{"formula": "CdCl2", "sg": "R-3m", "case": "nanosheet, number of layers: 1", "xc": "rev-vdW-DF2", "E_f [eV/atom]": -1.18}
{"formula": "ZnO", "xc": "SevenNet-l3i5 (machine-learned potential)", "E_f [eV/atom]": -1.44, "measured": "formation enthalpy -83.2 kcal/mol (wurtzite)"}
{"formula": "WGeSi", "sg": "P4/mmm", "xc": "PBEsol", "E_f [eV/atom]": -0.21}
{"formula": "corundum-type Ti2O3", "sg": "R-3c", "xc": "PBE", "remark": "doubtful: it includes the strain energy of another functional's geometry", "E_f [eV/atom]": -2.90, "measured": "formation enthalpy -1519 kJ/mol (298 K)"}
{"formula": "Hf2Sn2Se3STe4", "case": "nanosheet", "xc": "PBE", "E_f [eV/atom]": -0.60}
{"formula": "MnSbS2Br", "sg": "C2/m", "xc": "PBE", "remark": "doubtful: it includes the strain energy of another functional's geometry", "E_f [eV/atom]": -0.57}
{"formula": "Nb2Mo2Se3S3", "sg": "Pm", "xc": "PBE", "E_f [eV/atom]": -0.80}
{"formula": "HfTiSn2S5Se3", "sg": "Pm", "xc": "rev-vdW-DF2", "E_f [eV/atom]": -0.90}